Formula; Case; Functional; Remark; Result
thermal ALD cycle [RhCl(CO)2]2/purge/HI/purge/H2/purge for Rh growth on Rh(111); doses: 10 Pa for 2 s then 100 Pa for 10 s then 100 Pa for 10 s, with 5 s purges; a mean-field microkinetic model on rev-vdW-DF2 (worse than guessing on published processes); "this model missed its lab check; the model has no sink for the precursor's carbon, so any that stays limits growth; by-products leave only because the model's crowding weakens their binding"; lowest deposition temperature within the ALD window, scanned from 50 to 400 °C 100 °C
dissociation of adsorbed CH3CHC(C)O into adsorbed CH2CHC(C)O and H on Mo(321); -; RPBE//rev-vdW-DF2; not checked against measurements; ΔE_rxn (species adsorbed separately) -0.76 eV
GaAs; Cr at the Ga position, spin state with total moment 3 μB for defect charge 0 and 4 μB for defect charge -1; DD-r2SCAN; such values missed their lab check; "vertical emission energy for radiative capture of an electron by the defect in charge state 0 0.47 eV; E_abs for electron photoemission to the conduction band from q = -1 (vertical) 0.73 eV; vertical transition energy for radiative hole capture, initial charge state -1 0.62 eV; vertical photoionisation energy for hole release from charge state 0 0.87 eV"
isolated slab with 8 metal-atom layers built from bulk antipolar Pbca ZrO2 in the (100) orientation; indexed with a = 10.1 Å, b = 5.3 Å, c = 5.1 Å, no adsorbates; HSE06 on r2SCAN+rVV10 geometries; "not checked against measurements; the k-mesh can miss a band edge"; electron affinity E_vac − EC (bulk EC, avg. of both faces) 3.02 eV